First-principles data

| Crystal | Space group | System | Method | Remark | E_vac − E_VBM [eV] |
|---|---|---|---|---|---|
| (10-2) SrCa(O2)2 surface | #5 | top layer O, then O and SrCa, from the bulk band edges | HSE06 | - | 5.69 |
| (110) AgCuIn2Te2Se2 surface | #5 | top layer Te, then In, from the bulk band edges | r²SCAN+rVV10 | - | 5.07 |
| (010) Sr2Ta2O7 surface | #63 | top layer Sr, then 2 O, from the bulk band edges | HSE06 | - | 7.44 |
| (100) HgP2 surface | #33 | top layer Hg, then P, from the bulk band edges | r2SCAN | - | 4.94 |
| (010) double perovskite LiLa2OsO6 surface | - | top layer O, then O, from the bulk band edges | r2SCAN | - | 4.98 |
| (010) Sr3Pt2O6 surface | #15 | top layer Sr2O2, then Sr, from the bulk band edges | r2SCAN | - | 3.30 |
| (01-18) calcite-type VBO3 surface | - | top layer O, then VBO, from the bulk band edges | HSE06 | - | 6.65 |
| Fe2TiO5 | C2/c | (001) surface, ending in O over Ti, from the bulk band edges | r²SCAN+U | - | 7.03 |
| (110) orthorhombic BaNb2O6 surface | #20 | top layer 2 O, then Ba, from the bulk band edges | r2SCAN | - | 6.48 |
| CsHSi2O5 | Pnma | (001) surface, ending in half a plane of H over Cs, from the bulk band edges | HSE06 | - | 6.67 |
| (11-2) Sr2WO5 surface | #15 | top layer O, then 2 O, 2 O and 2 Sr, from the bulk band edges | r2SCAN | - | 6.09 |
| (10-10) SbB2O4F surface | #145 | top layer F, then O and SbB, from the bulk band edges | r2SCAN | - | 8.00 |
| Cs2NaAl3F12 | R-3m | (01-12) surface, ending in half a plane of F over Cs, from the bulk band edges | HSE06 | - | 9.85 |
| (-112) SrCr2(P2O7)2 surface | #2 | top layer O, then half a layer of O and O, from the bulk band edges | r²SCAN+U | - | 8.04 |
| clinopyroxene ZnSiO3 | C2/c | (100) surface, ending in half a plane of Zn over 2 O, from the bulk band edges | r2SCAN | - | 6.51 |
| (010) YCrS3 surface | #62 | top layer half a layer of Cr, then S, from the bulk band edges | r2SCAN | - | 5.50 |
| (001) CaTi2O4-type MgCr2O4 surface | - | top layer MgO, then O, from the bulk band edges | r²SCAN+U | - | 6.01 |
| (010) BaSe2O5 surface | #14 | top layer O, then Ba, from the bulk band edges | HSE06 | - | 6.96 |
| (103) BiOSe surface | #139 | top layer half a layer of Bi, then OSe, from the bulk band edges | HSE06 | - | 5.41 |
| (001) LaCuOSe surface | #129 | top layer half a layer of Cu, then Se, from the bulk band edges | HSE06 | - | 5.62 |
| (11-1) Ba3Al2Se6 surface | #15 | top layer Se, then Ba, from the bulk band edges | HSE06 | - | 5.38 |
| (-112) BiNiO3 surface | #2 | top layer 2 O, then 2 O and O, from the bulk band edges | r²SCAN+U | - | 6.02 |
| (100) SrSmCuS3 surface | #62 | top layer S, then Sm and S, from the bulk band edges | HSE06 | 4f levels left out | 5.85 |
| (112) orthorhombic VPO4 surface | #63 | top layer O, then O, from the bulk band edges | r²SCAN+U | - | 6.57 |
| Ru2Ge3 | Pbcn | (100) surface, ending in Ge over 2 Ru, from the bulk band edges | HSE06 | - | 4.59 |
| Ag2Ga2TeSe3 | C2 | (110) surface, ending in Te over Ga, from the bulk band edges | HSE06 | - | 5.72 |
| (100) Na2Zn2Si2O7 surface | #40 | top layer half a layer of Na, then O, from the bulk band edges | r2SCAN | - | 6.00 |
| (10-10) Ba3Ta6Si4O26 surface | #189 | top layer 2 O, then Ba, from the bulk band edges | r2SCAN | - | 7.70 |
| (001) CdZn3Se4 surface | #115 | top layer half a layer of Zn, then Se and Cd, from the bulk band edges | r²SCAN+rVV10 | - | 5.60 |
| (001) RbH2I3O9 surface | #1 | top layer HO (out of HO2), then O, from the bulk band edges | r2SCAN | - | 7.45 |
| SrZn2F6 | P-31m | (10-11) surface, ending in F over F and Zn, from the bulk band edges | r2SCAN | - | 8.14 |
| (001) BaBi2Ta2O9 surface | #139 | top layer BaO, then 2 O, from the bulk band edges | r2SCAN | - | 3.26 |